cubic TiBaO₃ [#221], compare: structure
functional: RPBE against the same structure
ΔE (RPBE) relative to the lower-lying structure in the trial report: 25 meV per atom

PtNiGe [#62], compare: structure
functional: RPBE against the same structure
ΔE (RPBE) relative to the lower-lying structure in the trial report: 24 meV per atom

β-Li₃N, compare: structure
functional: RPBE against the same structure
ΔE (RPBE) relative to the lower-lying structure in the trial report: 33 meV per atom